{"compound": "interstitial hydrogen in low-density amorphous InGaZnO4 (5.53 g/cm³)", "system": "N = 168 atoms, sample 7, EF − E_CBM = 0, with respect to ½H2", "method": "DD-PBE0", "remark": "a learned potential made the glass; the activation energy is too high, to judge by measurements", "formation plus migration energy for long-range diffusion, from the lowest-energy site, charge state +1 [eV]": 0.75}